Simulation summary

Within DFT (PBEsol), tetragonal CuAgAuPd(110) surface [P4mm, #99] (6.1 Å film) is found to have a work function Φ of 4.98 eV.